First-principles data

Q: What does PBEsol on r2SCAN geometries give for an O vacancy (4.1 Å into the monoclinic HfO2(010) from the electrode's outer plane; nearest its centre are O at 0.5 Å, Hf at 1.9 Å and Hf at 2.2 Å) in a stack of m-HfO2(010) between Pt(111) electrodes (remark: atoms' shifts narrowly missed their lab check; one small model of the interface; atoms move off their sites; the defect has rebonded away from its first site)?
A: The initial-state O 1s binding energy shift due to the defect, for a single atom 0.5 Å from the defect centre is -0.01 eV, the initial-state Hf 4f binding energy shift due to the defect, for a single atom 1.9 Å from the defect centre is 0.46 eV, the initial-state Hf 4f binding energy shift due to the defect, for a single atom 2.2 Å from the defect centre is 0.49 eV, the initial-state Hf 4f binding energy shift due to the defect, for a single atom 2.3 Å from the defect centre is 0.16 eV, the initial-state O 1s binding energy shift due to the defect, for a single atom 2.4 Å from the defect centre is 0.19 eV and the initial-state ΔBE(O 1s) due to the defect (single atom, lower ΔBE of 2 site types 2.6 Å from defect center) is -0.13 eV.

Task: estimate the HSE06 on r2SCAN geometries result for a Zn atom (bonded to 4 O at 1.96 to 2.02 Å) in amorphous In-Zn oxide (In:Zn = 1:5) (defect-free, quenched sample 6) (remark: such values missed their lab check; a learned potential made the glass).
Answer: ⁶⁷Zn quadrupolar coupling constant C_Q -13.0 MHz